Simulation summary

TaCo2Ni (I-4m2) by DFT-PBEsol => polycrystalline longitudinal elastic wave velocity v<sub>l</sub> 5.691 km s⁻¹, transverse acoustic velocity v<sub>T</sub> in polycrystalline form 3.051 km s⁻¹, θ<sub>D</sub>^el 445.3 K
(110) W<sub>3</sub>MoCr<sub>2</sub> surface (No. 123), 8.6 Å film by DFT (LDA) => vacuum work function 5.04 eV
Mn<sub>3</sub>FeCo<sub>10</sub> (No. 6) by DFT-PBEsol => ΔE<sub>f</sub> 0.03 eV/atom
(10-10) Ca<sub>2</sub>MgS<sub>3</sub> surface (No. 164), 10.1 Å film by r2SCAN+rVV10 => EA 3.17 eV
beta-HgS (F-43m), Co substituting for Hg, 1 in 16 by DFT-PBEsol => total magnetization of the cell 2.926 Bohr magnetons, max. atomic spin moment m<sub>s</sub> 2.032 Bohr magnetons
cotunnite-type MnF<sub>2</sub> by r2SCAN+rVV10 (remark: not the ground state) => ΔE<sub>f</sub> -2.88 eV/atom [experiment: MnF2 (P42/mnm): formation enthalpy = -795 kJ/mol (single crystal, 298 K)]
keatite (SiO<sub>2</sub>) by DFT-PBEsol => ΔE<sub>f</sub> -2.85 eV/atom [experiment: SiO2 (α): formation enthalpy = -3.1468 eV/atom (298 K)]
(010) Ca<sub>3</sub>In<sub>3</sub>Sn<sub>2</sub> surface (No. 63), 11.6 Å film by hybrid DFT (HSE06) => N(E) within ~0.2 eV of E<sub>F</sub> 0.340 states/eV per atom
HfZrTiTe<sub>6</sub> (No. 8) by rev-vdW-DF2 => mean atomic volume 28.8 Å³ per atom
YCu2Si2, (100) film, about 8 Å thick, with Ag for the outermost Cu by DFT-PBEsol => calculated energy band gap 0.00 eV
SnGe<sub>4</sub>Se<sub>3</sub>Te<sub>2</sub> (No. 8), Sn<sub>Te</sub><sup>0</sup> (3-fold site), 30-atom cell, from the pure elements by DFT (LDA) (remark: doubtful: it includes the strain energy of another functional's geometry) => ΔE<sub>f</sub> 1.31 eV
Ag<sub>2</sub>Cd<sub>3</sub>HgAl<sub>2</sub>S<sub>8</sub> (No. 6) by PET-OMat-S (machine-learned potential) => G<sub>VRH</sub> 15.54 GPa, polycrystalline Young's modulus (Hill) 42.19 GPa, maximum zone-centre vibrational frequency of the computational cell 406.6 cm-1, mixing energy relative to AgCd<sub>2</sub>AlS<sub>4</sub> and AgHg<sub>2</sub>AlS<sub>4</sub> in the Ama2 structure -1.849 meV/atom, Poisson's ratio (Voigt–Reuss–Hill average) 0.357, polycrystalline longitudinal elastic wave velocity v<sub>l</sub> 3.907 km s⁻¹